Ba2CaB2S6 (C2/m) | PBEsol | lowest optical phonon at the zone centre (negative if imaginary): 54.69 cm⁻¹